First-principles data

PET-OMat-S (machine-learned potential) predicts that PdPt₄Te (space group No. 8) has a shear modulus (Hill average) of 28.26 GPa, a Young's modulus (Hill average) of 80.33 GPa, a highest zone-centre vibration of the computed cell of 174.9 cm⁻¹, a Poisson's ratio (Hill average) of 0.421, a longitudinal speed of sound in a polycrystal of 3.531 km/s and a transverse speed of sound in a polycrystal of 1.303 km/s. SevenNet-l3i5 (machine-learned potential) predicts that IrCoNiAl3 (space group Amm2) has a shear modulus (Hill average) of 58.04 GPa, a Young's modulus (Hill average) of 158.1 GPa, a Poisson's ratio (Hill average) of 0.362, a longitudinal speed of sound in a polycrystal of 5.586 km/s, a transverse speed of sound in a polycrystal of 2.600 km/s and an elastic Debye temperature of 374.6 K. MEAM (force field) gives Mn₄Fe₈CoNi (space group No. 5) a shear modulus (Hill average) of 49.53 GPa, a Young's modulus (Hill average) of 135.0 GPa, a highest zone-centre vibration of the computed cell of 255.4 cm⁻¹, an energy of mixing from Mn2Fe4Co and Mn2Fe4Ni in the Imm2 structure of 0.258 meV/atom, a Poisson's ratio (Hill average) of 0.363 and a longitudinal speed of sound in a polycrystal of 5.413 km/s. MACE-MPA-0 (machine-learned potential) gives MnRuBi₃P (space group No. 6) (remark: not the ground state) a shear modulus (Hill average) of 23.37 GPa, a Young's modulus (Hill average) of 61.66 GPa, a highest zone-centre vibration of the computed cell of 293.4 cm⁻¹, an energy of mixing from MnRuP4 and MnRuBi4 in the P2/m structure of 65.97 meV/atom, a Poisson's ratio (Hill average) of 0.319 and a longitudinal speed of sound in a polycrystal of 3.005 km/s. r2SCAN predicts that Fe₂Ni₃Al₃ (space group No. 38) (remark: doubtful) has a shear modulus (Hill average) of 87.37 GPa, a Young's modulus (Hill average) of 223.7 GPa, a highest zone-centre vibration of the computed cell of 384.9 cm⁻¹, an orbital moment of the most magnetic element of 0.034 μB, a Poisson's ratio (Hill average) of 0.280 and a longitudinal speed of sound in a polycrystal of 6.635 km/s. PET-OMAD-S (machine-learned potential) gives CdZn4Se2Te3 (space group Cm) a shear modulus (Hill average) of 22.10 GPa, a Young's modulus (Hill average) of 57.89 GPa, a Poisson's ratio (Hill average) of 0.310, a longitudinal speed of sound in a polycrystal of 3.763 km/s, a transverse speed of sound in a polycrystal of 1.974 km/s and an elastic Debye temperature of 219.7 K. MACE-MPA-0 (machine-learned potential) predicts that Mg₃Au₂In₄ (space group No. 12) (remark: doubtful: it relaxed to a cell whose proportions differ from the given one's by over 8%) has a shear modulus (Hill average) of 8.73 GPa, a Young's modulus (Hill average) of 24.48 GPa, a highest zone-centre vibration of the computed cell of 239.0 cm⁻¹, a Poisson's ratio (Hill average) of 0.402, a longitudinal speed of sound in a polycrystal of 2.695 km/s and a transverse speed of sound in a polycrystal of 1.091 km/s. MACE-MPA-0 (machine-learned potential) gives V2SnO6 (space group Cm) a shear modulus (Hill average) of 51.44 GPa, a Young's modulus (Hill average) of 136.0 GPa, a highest zone-centre vibration of the computed cell of 710.2 cm⁻¹, a Poisson's ratio (Hill average) of 0.322, a longitudinal speed of sound in a polycrystal of 6.288 km/s and a transverse speed of sound in a polycrystal of 3.221 km/s. LDA predicts that PdFeTe₂ (space group No. 164) (remark: doubtful) has a shear modulus (Hill average) of 34.76 GPa, a Young's modulus (Hill average) of 91.90 GPa, an elastic constant C11 of 131.5 GPa, an elastic constant C12 of 64.64 GPa, an elastic constant C13 of 61.16 GPa and an elastic constant C33 of 137.1 GPa. MACE-MPA-0 (machine-learned potential) gives V₂Ru₄GaSi (space group No. 131) a shear modulus (Hill average) of 115.6 GPa, a Young's modulus (Hill average) of 302.5 GPa, an elastic constant C11 of 406.8 GPa, an elastic constant C12 of 182.5 GPa, an elastic constant C13 of 196.7 GPa and an elastic constant C33 of 401.5 GPa. PET-OMat-S (machine-learned potential) predicts that CdZn₂SeTe₂ (space group No. 119) has a shear modulus (Hill average) of 21.36 GPa, a Young's modulus (Hill average) of 54.94 GPa, an elastic constant C11 of 74.55 GPa, an elastic constant C12 of 19.28 GPa, an elastic constant C13 of 33.71 GPa and an elastic constant C33 of 62.80 GPa. PBEsol gives TlCuBiCl6 (space group C2) a shear modulus (Hill average) of 4.79 GPa, a Young's modulus (Hill average) of 12.93 GPa, a largest spin moment on one atom of 0.492 μB, a Poisson's ratio (Hill average) of 0.349, a longitudinal speed of sound in a polycrystal of 2.188 km/s and a transverse speed of sound in a polycrystal of 1.054 km/s. PET-MAD-S 1.6+D3(BJ) (machine-learned potential) gives ordered Cs₀.₈K₀.₂Au (space group No. 123) a shear modulus (Hill average) of 8.55 GPa, a Young's modulus (Hill average) of 21.32 GPa, an elastic constant C11 of 20.63 GPa, an elastic constant C12 of 8.36 GPa, an elastic constant C13 of 10.99 GPa and an elastic constant C33 of 25.42 GPa. PET-MAD-S 1.6 (machine-learned potential) predicts that Pd₂CuAl (space group No. 139) has a shear modulus (Hill average) of 41.63 GPa, a Young's modulus (Hill average) of 114.0 GPa, an elastic constant C11 of 212.6 GPa, an elastic constant C12 of 87.24 GPa, an elastic constant C13 of 140.8 GPa and an elastic constant C33 of 150.0 GPa. PBEsol gives ZrSi₂C₃ (space group No. 8) a shear modulus (Hill average) of 57.58 GPa, a Young's modulus (Hill average) of 156.7 GPa, a Poisson's ratio (Hill average) of 0.360, a longitudinal speed of sound in a polycrystal of 7.917 km/s, a transverse speed of sound in a polycrystal of 3.700 km/s and an elastic Debye temperature of 540.7 K. r2SCAN+D3(BJ) gives TlCl₃ (thallic chloride) (space group No. 12) a shear modulus (Hill average) of 6.96 GPa, a Young's modulus (Hill average) of 18.00 GPa and a Poisson's ratio (Hill average) of 0.293. MACE-MPA-0 (machine-learned potential) gives GaTaO4 (space group Pbcn) a shear modulus (Hill average) of 107.6 GPa, a Young's modulus (Hill average) of 276.9 GPa, a Poisson's ratio (Hill average) of 0.287, a longitudinal speed of sound in a polycrystal of 6.711 km/s, a transverse speed of sound in a polycrystal of 3.667 km/s and an elastic Debye temperature of 549.3 K. PET-MAD-S 1.6 (machine-learned potential) gives FrLuS₂ (space group No. 194) a shear modulus (Hill average) of 25.10 GPa, a Young's modulus (Hill average) of 63.36 GPa, an elastic constant C11 of 84.09 GPa, an elastic constant C12 of 26.20 GPa, an elastic constant C13 of 20.18 GPa and an elastic constant C33 of 98.58 GPa. r2SCAN gives Ni₇Zn₃ (space group No. 12) (remark: doubtful) a shear modulus (Hill average) of 75.69 GPa, a Young's modulus (Hill average) of 200.0 GPa, a Poisson's ratio (Hill average) of 0.321, a longitudinal speed of sound in a polycrystal of 5.632 km/s, a transverse speed of sound in a polycrystal of 2.890 km/s and an elastic Debye temperature of 431.7 K. PET-OMat-S (machine-learned potential) predicts that RuPtNi₂ (space group No. 123) has a shear modulus (Hill average) of 101.7 GPa, a Young's modulus (Hill average) of 266.4 GPa, an elastic constant C11 of 397.6 GPa, an elastic constant C12 of 141.2 GPa, an elastic constant C13 of 183.1 GPa and an elastic constant C33 of 296.7 GPa. PET-OMat-S (machine-learned potential) predicts that TiVMo₂N₄ (space group No. 187) has a shear modulus (Hill average) of 229.7 GPa, a Young's modulus (Hill average) of 558.6 GPa, an elastic constant C11 of 580.3 GPa, an elastic constant C12 of 168.7 GPa, an elastic constant C13 of 174.8 GPa and an elastic constant C33 of 778.7 GPa. MACE-MPA-0 (machine-learned potential) predicts that YScNb₂O₈ (space group No. 3) has a shear modulus (Hill average) of 32.87 GPa, a Young's modulus (Hill average) of 90.48 GPa, a highest zone-centre vibration of the computed cell of 770.7 cm⁻¹, a Poisson's ratio (Hill average) of 0.376, a longitudinal speed of sound in a polycrystal of 5.818 km/s and a transverse speed of sound in a polycrystal of 2.591 km/s. SevenNet-l3i5 (machine-learned potential) predicts that Pt₂Ni₅Al₇ (space group No. 10) has a shear modulus (Hill average) of 30.12 GPa, a Young's modulus (Hill average) of 85.23 GPa, a Poisson's ratio (Hill average) of 0.415, a longitudinal speed of sound in a polycrystal of 5.074 km/s, a transverse speed of sound in a polycrystal of 1.934 km/s and an elastic Debye temperature of 278.9 K. SevenNet-0 (machine-learned potential) gives La₂Ni₂Ag (space group No. 127) a shear modulus (Hill average) of 14.14 GPa, a Young's modulus (Hill average) of 39.91 GPa, an elastic constant C11 of 94.69 GPa, an elastic constant C12 of 66.05 GPa, an elastic constant C13 of 64.63 GPa and an elastic constant C33 of 94.07 GPa. SevenNet-0 (machine-learned potential) gives Rh4CuAl5 (space group P4/mmm) a shear modulus (Hill average) of 36.12 GPa, a Young's modulus (Hill average) of 101.4 GPa, an elastic constant C11 of 215.5 GPa, an elastic constant C12 of 161.6 GPa, an elastic constant C13 of 158.5 GPa and an elastic constant C33 of 186.7 GPa. HSE06 gives Ca3PCl3 (space group Pm-3m) a shear modulus (Hill average) of 28.65 GPa, a Young's modulus (Hill average) of 70.15 GPa, an elastic constant C11 of 97.37 GPa, an elastic constant C12 of 14.89 GPa, an elastic constant C44 of 22.38 GPa and a Poisson's ratio (Hill average) of 0.224. PET-OMat-S (machine-learned potential) predicts that Co4Ni3Cu3 (space group P3m1) has a shear modulus (Hill average) of 73.81 GPa, a Young's modulus (Hill average) of 194.4 GPa, an elastic constant C11 of 294.6 GPa, an elastic constant C12 of 141.3 GPa, an elastic constant C13 of 99.96 GPa and an elastic constant C33 of 318.1 GPa. MACE-MPA-0 (machine-learned potential) predicts that TlInB₂O₆ (space group No. 148) has a shear modulus (Hill average) of 54.09 GPa, a Young's modulus (Hill average) of 142.8 GPa, a highest zone-centre vibration of the computed cell of 1126 cm⁻¹, an energy of mixing from InBO3 and TlBO3 in the R-3c structure of -2.214 meV/atom, a Poisson's ratio (Hill average) of 0.320 and a longitudinal speed of sound in a polycrystal of 5.675 km/s. HISS gives NaSr4B3N6 (space group Im-3m) a shear modulus (Hill average) of 45.88 GPa, a Young's modulus (Hill average) of 115.8 GPa, an elastic constant C11 of 163.5 GPa, an elastic constant C12 of 40.22 GPa, an elastic constant C44 of 37.59 GPa and a Poisson's ratio (Hill average) of 0.263. PET-OMat-S (machine-learned potential) predicts that MgHfPt2Bi2 (space group I-42d) has a shear modulus (Hill average) of 39.27 GPa, a Young's modulus (Hill average) of 103.2 GPa, an elastic constant C11 of 139.6 GPa, an elastic constant C12 of 68.75 GPa, an elastic constant C13 of 67.55 GPa and an elastic constant C33 of 144.3 GPa. PBEsol gives CsK₂CdF₅ (space group No. 71) a shear modulus (Hill average) of 15.67 GPa, a Young's modulus (Hill average) of 41.19 GPa, a Poisson's ratio (Hill average) of 0.314, a longitudinal speed of sound in a polycrystal of 3.800 km/s and a transverse speed of sound in a polycrystal of 1.979 km/s. SevenNet-0 (machine-learned potential) predicts that Pt₆Cu₅As (space group No. 71) has a shear modulus (Hill average) of 38.39 GPa, a Young's modulus (Hill average) of 107.6 GPa, a Poisson's ratio (Hill average) of 0.401, a longitudinal speed of sound in a polycrystal of 3.896 km/s, a transverse speed of sound in a polycrystal of 1.582 km/s and an elastic Debye temperature of 220.8 K.